PBEsol ΔSCF on r2SCAN geometries gives S on Si's site next to interstitial Ni in diamond cubic Si (space group Fd-3m) (charge 0, atom: S with 1 Ni at 2.17 Å and 3 Si at 2.22 to 2.37 Å, part of the defect) (remark: such values missed their lab check, which had only other elements; one k-point can split like atoms by about 0.3 eV; less sure, as charge may have moved towards the hole) a S 2p core-level shift with respect to S_Si in the 0 charge state of -0.14 eV. DFT (LDA) predicts that antipolar orthorhombic (Pbca) HfO2 doped with 6.25 cat.% Ti (clamped to the polar phase's (001) plane at 0% biaxial strain, in its own lowest orientation, one quasi-random Hf30Ti2O64 cell) (remark: not checked against measurements) has a short lattice constant of the pseudocubic cell of 4.936 Å, a middle pseudocubic lattice parameter of 4.958 Å and a length of the longest pseudocubic cell edge of 5.170 Å. hybrid DFT (HSE06) gives a Mg substitutional on Al complexed with a N substitutional on O (MgAl–NO) in rhombohedral perovskite lanthanum aluminate (in its lowest form at each charge) (remark: rough, as the host's stress is far from linear; not checked against measurements) a pressure coefficient of the (+3/+2) charge transition level with respect to the valence band edge of -3 meV/GPa and a shift per unit pressure of the (+3/+2) trap depth measured from the conduction band edge, EC − ET of -6 meV/GPa. transition-state theory on ωB97M-V//r2SCAN+rVV10 predicts that the reaction N2H4 → NHNH2* + H* (dissociative adsorption) on rutile-TiO2(110), adsorbate-free (1.15 nm² cell) (remark: r2SCAN+rVV10 missed its lab check on barriers; sensitive to the slab's thickness) has a log k (base 10, s⁻¹) referenced to the adsorbed state, T = 100 °C of 4.8, a log k (base 10, s⁻¹) referenced to the adsorbed state, T = 200 °C of 6.4, a log k (base 10, s⁻¹) referenced to the adsorbed state, T = 300 °C of 7.5 and a log k (base 10, s⁻¹) referenced to the adsorbed state, T = 400 °C of 8.3. PBEsol on rescaled r2SCAN geometries gives cleavage fracture on a (100) plane decorated with Ag_Cu substitutional defects in copper (Cu) (space group Fm-3m, cubic) (3.92 Ag per nm² or 1 per 4 primitive cells of the plane, neutral cell, cut between atomic planes 1.79 Å apart) (remark: the same calculation in r2SCAN missed its lab check) a segregation energy per Ag atom from the bulk to the relaxed fracture surface (negative for an embrittler) of -0.61 eV and a relative shift of the relaxed separation work from the pure-crystal value of -10.6 %. harmonic transition-state theory on rev-vdW-DF2 predicts that the reaction Ni(tmeda)* → Ni(CH3N(CH3)CH2CHN(CH3)CH3)* + H* on Al-terminated NiAl(100) (tmeda: tetramethylethylenediamine) (remark: this method missed its lab check on barriers; the barrier may be too low, as DFT didn't follow the whole path) has a log10 k_fwd (s⁻¹) at 200 °C of 3.3, a log10 k_fwd (s⁻¹) at 300 °C of 5.1, a log10 k_fwd (s⁻¹) at 400 °C of 6.4 and a log10 of the reverse rate coefficient in s⁻¹ per surface site at 300 °C, for unit coverages of the reacting species of 0.0. PBEsol on HSE06 geometries gives a Ta interstitial defect (Ta_{i}) in corundum (alumina) (charge +1, spin 1, about S6 symmetry, nucleus: Al with 6 O at 1.79 to 2.23 Å, 2.3 Å from the atom with the most spin, mean of 2 alike) (remark: the isotropic part lacks core polarization) a ²⁷Al Fermi contact coupling A_iso of -23.8 MHz and a b(²⁷Al) = (A∥ − A_iso)/2 of 0.34 MHz. optB88-vdW on rev-vdW-DF2 geometries predicts that an ordered monolayer of the phosphonic acid C11H25O4P (R-PO(OH)2 → RPO3H* + H*, R = 11-hydroxyundecyl, H* on a surface anion) on bare wurtzite ZnO(10-10) (2.39 molecules per nm², 2 per cell) (remark: this kind of calculation missed its lab check; such changes were mostly too negative; protons moved, so the layer isn't quite the equation's product) has a work function change upon coating (vacuum level shift, no band bending) of 0.26 eV.